DFT results

r²SCAN+rVV10 gives SnSrF4 in P4/nmm a m*_DOS (electrons) of 2.2 m_0, an effective density of states in the conduction band at 300 K of 7.9e+19 cm^-3, an energy offset of the second conduction band from the first of 0.00 eV, a m_h* of 2.9 m_0, a valence-band density-of-states effective mass of 8.8 m_0 and a hole effective density of states (Nv) at 300 K of 6.5e+20 cm^-3.
r²SCAN+U gives Ni5(PO4)4 in P-1 a m*_DOS (electrons) of 14 m_0, an effective density of states in the conduction band at 300 K of 1.3e+21 cm^-3, a gap to the next-higher conduction band in the same spin channel of 0.00 eV, a m_h* of 5.7 m_0, a valence-band density-of-states effective mass of 5.2 m_0 and a hole effective density of states (Nv) at 300 K of 3e+20 cm^-3.
r²SCAN+U gives FeS2O8 in R3 a m*_DOS (electrons) of 9.6 m_0, an effective density of states in the conduction band at 300 K of 7.4e+20 cm^-3, a gap to the next-higher conduction band in the same spin channel of 0.00 eV, a separation between the spin-up and spin-down conduction band minima of 2.12 eV, a m_h* of 18 m_0 and a valence-band density-of-states effective mass of 11 m_0.
r²SCAN+U+rVV10 predicts that MoTlCs2Cl6 in Fm-3m has a m*_DOS (electrons) of 6.1 m_0, an effective density of states in the conduction band at 300 K of 3.8e+20 cm^-3, a gap to the next-higher conduction band in the same spin channel of 0.00 eV, a m_h* of 4.8 m_0, a valence-band density-of-states effective mass of 5.9 m_0 and a hole effective density of states (Nv) at 300 K of 3.6e+20 cm^-3.